compound  symmetry  method  result
Ge4 K3 O24 Sr5 Ta4  P6̄m2  r2SCAN  bulk modulus K 176 GPa
Cd1 O4 Sb2  P4₂/mbc  r2SCAN  effective mass of electrons 0.96 m0